r2SCAN meta-GGA run on AgCo₃Ru in R3m, #160, at a pressure of 4 GPa finished: DOS near EF (about ±0.2 eV) = 0.788 states/eV per atom, spin polarization near EF = -33.43 %, highest spin magnetic moment among all atomic sites = 2.006 μB
DFT-LDA run on AgCo in R-3m, #166, biaxial ε∥ = +0.8%, (0001) plane finished: DOS near EF (about ±0.2 eV) = 1.212 states/eV per atom, ⟨vF⟩ = 3.081 10⁵ m/s, spin polarization near EF = -74.75 %, highest spin magnetic moment among all atomic sites = 1.666 μB, E_MAE (easy axis > 0) = -0.087 meV/atom, magnetocrystalline anisotropy energy density (positive for an easy axis) = -1.050 MJ/m³
HSEsol run on MoMn2Al5 in I4/mmm, -4.5% uniaxial strain along [100], other dimensions held finished: DOS near EF (about ±0.2 eV) = 0.311 states/eV per atom, spin polarization near EF = 0.38 %, highest spin magnetic moment among all atomic sites = 3.451 μB
r2SCAN+rVV10 run on YFeB in P4/nmm, +3% biaxial strain in the (001) plane, other dimensions held (remark: doubtful: it relaxed to a cell whose proportions differ from the given one's by over 8%) finished: DOS near EF (about ±0.2 eV) = 0.618 states/eV per atom, spin polarization near EF = -28.43 %, highest spin magnetic moment among all atomic sites = 1.769 μB, total energy per atom referenced to zero strain = 21.60 meV/atom, mean in-plane normal stress in the tension-positive convention = 7.138 GPa
SCAN+rVV10 run on Al₄Co₂RhRu in I4/mmm, #139, biaxial ε∥ = +0.75%, (001) plane (remark: doubtful: the average over energy may be far from the value at the Fermi level itself, and can even change the other way) finished: DOS near EF (about ±0.2 eV) = 0.240 states/eV per atom
r2SCAN meta-GGA run on ZnPdPtMn in F-43m, #216, at a pressure of 4 GPa finished: DOS near EF (about ±0.2 eV) = 0.406 states/eV per atom, ⟨vF⟩ = 6.573 10⁵ m/s, spin polarization near EF = -26.71 %, highest spin magnetic moment among all atomic sites = 4.002 μB
GGA-PBEsol run on AlAuSr₂ in R3m, #160 finished: DOS near EF (about ±0.2 eV) = 0.839 states/eV per atom, ⟨vF⟩ = 3.661 10⁵ m/s
PBEsol+SOC run on TaW2Al in Fm-3m finished: DOS near EF (about ±0.2 eV) = 0.923 states/eV per atom